First-principles data

| Compound | Symmetry | Method | Result |
|---|---|---|---|
| La4AsP2 | Cmcm | r²SCAN+rVV10 | V_zz at the As nucleus 7.11 ×10²¹ V/m²; As quadrupolar asymmetry parameter η_Q 0.60; As quadrupolar coupling magnitude 53.4 MHz; highest ν_NQR(As) 28.3 MHz; V_zz at the P nucleus 0.47 ×10²¹ V/m²; P quadrupolar asymmetry parameter η_Q 0.49 |
| Na3USn2Te6 | #12 | r²SCAN+rVV10 | abs(m_spin) on U (SOC) 1.59 μ_B |
| K(O2)F2 | C2/m | r²SCAN+rVV10 | E_hull 54 meV atom⁻¹; cohesive energy of the solid 2.91 eV per atom; D_calc 2.27 g cm⁻³ |
| Ba2Lu(BO3)2Cl | #11 | hybrid DFT (HSE06) | computed smallest direct band-gap energy E_g,dir 5.94 eV; computed SOC-corrected band gap 5.82 eV |
| RbReO3S | #14 | DFT (r2SCAN) | enthalpy of formation -1.69 eV per atom |
| C8H17N5O5Zn | #5 | r²SCAN+rVV10 | mean Zn Bader volume 10.3 Å3; mean C Bader volume 7.4 Å3; mean O Bader volume 17.2 Å3; mean N Bader volume 12.3 Å3; mean H Bader volume 4.7 Å3 |
| Sr7Mn4O13 | #14 | r²SCAN+U | maximum integrated spin magnetization within an atomic sphere 3.10 μ_B; energy of the lowest competing magnetic order relative to the lowest altermagnetic order -40 meV per magnetic atom |
| CuCoCrO4 | #91 | r²SCAN+U | Co quadrupolar coupling magnitude 5.25 MHz; highest ν_NQR(Co) 1.03 MHz; V_zz at the Cr nucleus -1.30 ×10²¹ V/m²; Cr quadrupolar asymmetry parameter η_Q 0.05; Cr quadrupolar coupling magnitude 4.70 MHz; highest ν_NQR(Cr) 2.35 MHz |
| IrAsTe4 | #10 | r²SCAN+rVV10 | N_5d(E_F) of Ir in states/(eV·Ir atom) 0.44; N_4s(E_F) of As in states/(eV·As atom) 0.15; N_4p(E_F) of As in states/(eV·As atom) 0.14; N_5s(E_F) of Te in states/(eV·Te atom) 0.020; N_5p(E_F) of Te in states/(eV·Te atom) 0.44 |
| ternary skutterudite Co2Ge3Te3 | - | DFT (r2SCAN) | conduction-band density-of-states effective mass 5.9 mₑ; conduction-band effective DOS at 300 K 3.6e+20 per cm³; spacing of the two lowest CBs 0.00 eV; hole eff. mass 0.23 mₑ; hole density-of-states effective mass 0.21 mₑ; hole effective density of states (Nv) at 300 K 2.5e+18 per cm³ |
| C15H13AgN8O3 | #2 | r²SCAN+rVV10 | average net Bader charge per Ag atom 0.70 e; average net Bader charge per C atom 0.21 e; average net Bader charge per O atom -0.58 e; average net Bader charge per N atom -0.45 e; average net Bader charge per H atom 0.11 e |
| Ag4RhF7 | C2/m | hybrid DFT (HSE06) | computed smallest direct band-gap energy E_g,dir 2.07 eV; computed SOC-corrected band gap 1.93 eV |